At the LAK on r2SCAN geometries level, V-doped 3C-SiC (F-43m) with 3.12% of the Si sites substituted (1.5×10²¹ cm⁻³) (neutral dopants in a periodic supercell, lattice constants fixed at the undoped r2SCAN values, -42m site symmetry, without SOC) (remark: not checked against measurements; another form is close in energy, and other methods may prefer it) shows an ε̄_d(min) − E$_{V}$ of the V d level in the conduction band, minority spin of 3.52 eV, a lowest energy of the minority-spin V d-like level lying in the conduction band, measured from the valence-band maximum of 2.75 eV, an upper band edge of the V d level (minority spin) in the CB above the VB edge of 4.45 eV, an occupancy of the minority-spin V d level in the conduction band of 0.0 % and an on-site V contribution to the minority-channel V d state in the conduction band of 60 %.